CuZn2GaS4 (I-42m, No. 121) was studied in a search for surface states (r2SCAN+rVV10) (remark: may differ on a face or cut of like energy), where its calculated in-gap extent of unoccupied surface states below the bulk CBM equals 0.00 eV, its calculated band gap narrowing due to occupied surface states equals 0.02 eV and its calculated energy range of the band gap covered by surface states equals 0.02 eV.
Within a search for surface states (r2SCAN+rVV10), Ba2PbUO6 (Fm-3m, No. 225) is found to have a calculated in-gap extent of unoccupied surface states below the bulk CBM of 0.05 eV, a calculated band gap narrowing due to occupied surface states of 0.13 eV and a calculated energy range of the band gap covered by surface states of 0.18 eV.
Within a search for surface states (r2SCAN+rVV10), Ag2CdGeTeSe3 (Cm) (remark: may differ on a face or cut of like energy; a learned potential puts a cut that couldn't be used 0.07 J/m² lower; a narrow gap among heavy atoms, without spin-orbit coupling) is found to have a calculated in-gap extent of unoccupied surface states below the bulk CBM of 0.00 eV, a calculated band gap narrowing due to occupied surface states of 0.00 eV and a calculated energy range of the band gap covered by surface states of 0.00 eV.
Within a search for surface states (r2SCAN), indium oxyfluoride (Fddd, No. 70) (remark: may differ on a face or cut of like energy) is found to have a calculated in-gap extent of unoccupied surface states below the bulk CBM of 0.10 eV, a calculated band gap narrowing due to occupied surface states of 0.00 eV and a calculated energy range of the band gap covered by surface states of 0.10 eV.
MgCdSn2P4 (I-4) was studied in a search for surface states (r2SCAN+rVV10) (remark: may differ on a face or cut of like energy), where its calculated in-gap extent of unoccupied surface states below the bulk CBM equals 0.24 eV, its calculated band gap narrowing due to occupied surface states equals 0.00 eV and its calculated energy range of the band gap covered by surface states equals 0.24 eV.
CdAu2SnTe2Se2 (C2) was studied in a search for surface states (r2SCAN+rVV10), where its calculated in-gap extent of unoccupied surface states below the bulk CBM equals 0.02 eV, its calculated band gap narrowing due to occupied surface states equals 0.08 eV and its calculated energy range of the band gap covered by surface states equals 0.09 eV.
aluminum antimonide (F-43m, No. 216) was studied in a search for surface states (r2SCAN+rVV10), where its calculated in-gap extent of unoccupied surface states below the bulk CBM equals 0.55 eV, its calculated band gap narrowing due to occupied surface states equals 0.00 eV and its calculated energy range of the band gap covered by surface states equals 0.55 eV.
PtSnS (P213, No. 198) was studied in a search for surface states (r2SCAN), where its calculated in-gap extent of unoccupied surface states below the bulk CBM equals 0.04 eV, its calculated band gap narrowing due to occupied surface states equals 0.19 eV and its calculated energy range of the band gap covered by surface states equals 0.23 eV.
Within a search for surface states (r2SCAN), ZnBeTe2 (P-4m2, No. 115) (remark: may differ on a face or cut of like energy) is found to have a calculated in-gap extent of unoccupied surface states below the bulk CBM of 0.13 eV, a calculated band gap narrowing due to occupied surface states of 0.00 eV and a calculated energy range of the band gap covered by surface states of 0.13 eV.
Within a search for surface states (r2SCAN), calcium metavanadate (C2/m, No. 12) is found to have a calculated in-gap extent of unoccupied surface states below the bulk CBM of 0.08 eV, a calculated band gap narrowing due to occupied surface states of 0.40 eV and a calculated energy range of the band gap covered by surface states of 0.48 eV.
Within a search for surface states (r2SCAN), ZnGa2GeN4 (I-42m, No. 121) (remark: may differ on a face or cut of like energy) is found to have a calculated in-gap extent of unoccupied surface states below the bulk CBM of 0.06 eV, a calculated band gap narrowing due to occupied surface states of 0.19 eV and a calculated energy range of the band gap covered by surface states of 0.25 eV.
chalcopyrite MgSnP2 was studied in a search for surface states (r2SCAN) (remark: may differ on a face or cut of like energy), where its calculated in-gap extent of unoccupied surface states below the bulk CBM equals 0.44 eV, its calculated band gap narrowing due to occupied surface states equals 0.00 eV and its calculated energy range of the band gap covered by surface states equals 0.44 eV.